Simulation summary

Q: What does r2SCAN+rVV10 with HSE06 band edges + a polaron self-interaction correction give for F<sub>i</sub> in ordered Mg<sub>0.75</sub>Cd<sub>0.25</sub>Te (P-43m) (atomically ordered alloy) (remark: a lower state may be missing; spin-orbit coupling matters here, and is left out; a charge may not be stable; the host's gap may be too narrow)?
A: The trap level E<sub>t</sub> − E<sub>v</sub> (+/0) is 0.41 eV, the donor ionization energy (+/0) is 2.35 eV, the acceptor ionization energy (0/-) is 0.50 eV and the trap depth E<sub>c</sub> − E<sub>t</sub> (0/-) is 2.25 eV.

Task: estimate the HSE06 result for interstitial Ag in Dy2O3 (Ia-3) (remark: a lower state may be missing; the carriers may be the host's own; less sure for a partly filled d or f shell; a charge may not be stable; the host's gap may be too narrow; this method missed its lab check).
Answer: trap level E<sub>t</sub> − E<sub>v</sub> (3+/2+) 0.33 eV and trap depth E<sub>c</sub> − E<sub>t</sub> (3+/2+) 5.13 eV

Q: What does DD-r2SCAN give for Sr<sub>Hf</sub> in ordered Hf<sub>0.5</sub>Zr<sub>0.5</sub>O<sub>2</sub> (Pc) (net spin moment: 2 μB for charge +2, 1 μB for charge +1) (remark: the same atoms are lower as another defect; the host itself traps this carrier about as well)?
A: The trap level E<sub>t</sub> − E<sub>v</sub> (2+/+) is 0.96 eV and the trap depth E<sub>c</sub> − E<sub>t</sub> (2+/+) is 5.37 eV.

Q: What does HSE06 give for Ni<sub>Al</sub> in ordered AlSb<sub>0.75</sub>As<sub>0.25</sub> (P-43m) (atomically ordered alloy) (remark: spin-orbit coupling matters here, and is left out; less sure for a partly filled d or f shell; a charge may not be stable; this method missed its lab check)?
A: The trap level E<sub>t</sub> − E<sub>v</sub> (-/2-) is 1.33 eV and the trap depth E<sub>c</sub> − E<sub>t</sub> (-/2-) is 0.09 eV.

Task: estimate the dielectric-dependent range-separated hybrid r2SCAN result for Mg on S's site in free-standing monolayer 2H-WS2 (remark: such values missed their lab check).
Answer: trap level E<sub>t</sub> − E<sub>v</sub> (2+/+) -0.10 eV, trap depth E<sub>c</sub> − E<sub>t</sub> (2+/+) 3.03 eV, vacuum-referenced (+2/+1) charge transition level -6.53 eV, trap level E<sub>t</sub> − E<sub>v</sub> (+/0) 1.00 eV, donor ionization energy (+/0) 1.93 eV and vacuum-referenced (+1/0) charge transition level -5.43 eV

Q: What does HSE06 give for In<sub>Nb</sub> in rhombohedral lithium metaniobate (R3c) (remark: the host's gap is unsure)?
A: The trap level E<sub>t</sub> − E<sub>v</sub> (0/2-) is 1.50 eV and the trap depth E<sub>c</sub> − E<sub>t</sub> (0/2-) is 3.63 eV.

Task: estimate the r2SCAN result for the (Na<sub>i</sub>–Zn<sub>Si</sub>) defect complex in diamond cubic elemental silicon (Fd-3m) (net spin moment: 1 μB for charge 0, 0 μB for charge -1) (remark: less sure for a partly filled level; depends on the cell's size; this method missed its lab check).
Answer: acceptor ionization energy (0/-) 0.15 eV and trap depth E<sub>c</sub> − E<sub>t</sub> (0/-) 0.62 eV

Q: What does r2SCAN with HSE06 band edges + a polaron self-interaction correction give for Gd on Ti's site in tetragonal BaTiO3 (P4mm) (remark: the perfect host is probably unstable at 0 K; a charge may not be stable; the host's gap is unsure; the carriers probably lie mostly on the host's atoms; this method missed its lab check; 4f levels left out)?
A: The acceptor ionization energy (0/-) is 0.35 eV and the trap depth E<sub>c</sub> − E<sub>t</sub> (0/-) is 2.95 eV.

Task: estimate the HSE06 result for the (Si<sub>Hf</sub>–Si<sub>Hf</sub>) defect complex in zircon-type hafnium(IV) silicate (lowest formation energy configuration for each q) (remark: not checked against measurements).
Answer: trap level E<sub>t</sub> − E<sub>v</sub> (+/0) 1.02 eV, rate of change with pressure of E<sub>T</sub> − E<sub>V</sub> for the (+1/0) level -128 meV/GPa and pressure coefficient of E<sub>C</sub> − ε(+1/0) 152 meV/GPa

Task: estimate the DD-r2SCAN result for B on Mg's site next to Na on Mg's site in MgO (Fm-3m) (in its lowest form at each charge) (remark: not checked against measurements).
Answer: trap level E<sub>t</sub> − E<sub>v</sub> (+/0) 1.39 eV, rate of change with pressure of E<sub>T</sub> − E<sub>V</sub> for the (+1/0) level -15 meV/GPa and pressure coefficient of E<sub>C</sub> − ε(+1/0) 80 meV/GPa

Task: estimate the HSE06 result for substrate-free 1L-SnO with one adsorbed O atom (remark: at one charge the adatom has sunk in, nearly as a split interstitial; one charge is never the lowest in HSE06 (negative U); such values missed their lab check).
Answer: trap level E<sub>t</sub> − E<sub>v</sub> (-/2-) 2.33 eV, trap depth E<sub>c</sub> − E<sub>t</sub> (-/2-) 1.66 eV and vacuum-referenced (-1/-2) charge transition level -3.77 eV

Task: estimate the r2SCAN result for the (V<sub>Sc</sub>–N<sub>O</sub>) defect complex in cubic scandium(III) oxide (Ia-3) (lowest formation energy configuration for each q) (remark: its two charges lie on unlike sites or axes; not checked against measurements).
Answer: trap level E<sub>t</sub> − E<sub>v</sub> (4+/2+) 0.24 eV, rate of change with pressure of E<sub>T</sub> − E<sub>V</sub> for the (+4/+2) level -23 meV/GPa and pressure coefficient of E<sub>C</sub> − ε(+4/+2) 31 meV/GPa

Q: What does r2SCAN+rVV10 + SOC give for Cr_Mo–H_ad complex in free-standing monolayer 2H-MoSe<sub>2</sub> (remark: the same atoms are lower as another defect; such values missed their lab check)?
A: The trap level E<sub>t</sub> − E<sub>v</sub> (-/2-) is 2.07 eV, the trap depth E<sub>c</sub> − E<sub>t</sub> (-/2-) is -0.61 eV and the vacuum-referenced (-1/-2) charge transition level is -3.41 eV.

Task: estimate the DD-RSH-CAM result for Ag<sub>i</sub> in zeta-niobia (remark: a lower state may be missing; less sure for a partly filled d or f shell; an unsure finite-size correction; this method missed its lab check).
Answer: trap level E<sub>t</sub> − E<sub>v</sub> (5+/4+) 0.63 eV and trap depth E<sub>c</sub> − E<sub>t</sub> (5+/4+) 4.19 eV

Task: estimate the DD-RSH-CAM result for P<sub>i</sub> in zircon (ZrSiO<sub>4</sub>) (remark: a lower state may be missing; a charge may not be stable; the carriers may be the host's own; this method missed its lab check).
Answer: trap level E<sub>t</sub> − E<sub>v</sub> (3-/5-) 7.76 eV and trap depth E<sub>c</sub> − E<sub>t</sub> (3-/5-) 0.24 eV

Q: What does HSE06 + a hydrogenic model with r2SCAN's band mass give for Na<sub>i</sub> in ordered ZnSe<sub>0.25</sub>S<sub>0.75</sub> (P-43m) (atomically ordered alloy) (remark: a lower state may be missing; the host's gap may be too narrow; this method missed its lab check)?
A: The trap level E<sub>t</sub> − E<sub>v</sub> (+/0) is 3.00 eV and the donor ionization energy (+/0) is 0.03 eV.

Q: What does HSE06 give for Ir<sub>Zr</sub> in monoclinic zirconium oxide (P2<sub>1</sub>/c) (net spin moment: 1 μB for charge -2, 0 μB for charge -3) (remark: one charge is never the lowest (negative U))?
A: The trap level E<sub>t</sub> − E<sub>v</sub> (2-/3-) is 3.92 eV and the trap depth E<sub>c</sub> − E<sub>t</sub> (2-/3-) is 1.37 eV.

Q: What does DD-RSH-CAM give for Ar<sub>i</sub> in Al<sub>7</sub>BN<sub>8</sub> (Cm) (atomically ordered alloy) (remark: the carriers may be the host's own; a lower state may be missing; this method missed its lab check)?
A: The acceptor ionization energy (0/-) is 4.31 eV, the trap depth E<sub>c</sub> − E<sub>t</sub> (0/-) is 1.58 eV, the trap level E<sub>t</sub> − E<sub>v</sub> (-/2-) is 4.63 eV and the trap depth E<sub>c</sub> − E<sub>t</sub> (-/2-) is 1.27 eV.

Q: What does HISS give for Au<sub>C</sub> in cubic diamond (carbon) (net spin moment: 1 μB for charge +2, 2 μB for charge +1) (remark: the spin is unsure; this method missed its lab check)?
A: The trap level E<sub>t</sub> − E<sub>v</sub> (2+/+) is 0.78 eV and the trap depth E<sub>c</sub> − E<sub>t</sub> (2+/+) is 5.24 eV.

Task: estimate the r2SCAN result for the (Ge<sub>Ga</sub>–F<sub>N</sub>) defect complex in hexagonal gallium mononitride (lowest formation energy configuration for each q) (remark: the pair may not be bound; not checked against measurements).
Answer: trap level E<sub>t</sub> − E<sub>v</sub> (3+/+) 0.88 eV, rate of change with pressure of E<sub>T</sub> − E<sub>V</sub> for the (+3/+1) level -10 meV/GPa and pressure coefficient of E<sub>C</sub> − ε(+3/+1) 45 meV/GPa

Task: estimate the r2SCAN with HSE06 band edges result for Br<sub>N</sub> in silicon carbodiimide nitride (Si<sub>2</sub>CN<sub>4</sub>) (Aea2) (substitutional site 8b, coordination number 1 with C ligands, mean bond length at the site 1.21 Å) (remark: the host's gap may be too narrow).
Answer: trap level E<sub>t</sub> − E<sub>v</sub> (2+/0) 0.57 eV and trap depth E<sub>c</sub> − E<sub>t</sub> (2+/0) 5.21 eV

Task: estimate the r2SCAN result for Mg<sub>Si</sub> in beta-carborundum (net spin moment: 2 μB for charge 0, 1 μB for charge -1) (remark: this method missed its lab check).
Answer: acceptor ionization energy (0/-) 0.55 eV and trap depth E<sub>c</sub> − E<sub>t</sub> (0/-) 1.18 eV

Task: estimate the r2SCAN with HSE06 band edges result for interstitial Au in Pb2ZrTiO6 (R3m) (remark: a lower state may be missing; spin-orbit coupling matters here, and is left out; less sure for a partly filled d or f shell; an unsure finite-size correction; the host's gap is unsure).
Answer: trap level E<sub>t</sub> − E<sub>v</sub> (5+/3+) 0.63 eV and trap depth E<sub>c</sub> − E<sub>t</sub> (5+/3+) 3.25 eV

Q: What does DD-PBE0 on r2SCAN geometries give for an extra Ni atom in amorphous La2Hf2O7 (mean over cells' lowest sites) (remark: not checked against measurements; a learned potential made the glass; charge or spin leaves the guest in some cells)?
A: The acceptor ionization energy (0/-) is 4.68 eV.